With rVV10, we obtain for ordered In₀.₇₅Ga₀.₂₅Se (#160) (+1.6% [11-20] uniaxial strain, lateral dimensions fixed) a lowest ω_opt(Γ) (< 0 if imaginary) of 17.83 cm-1.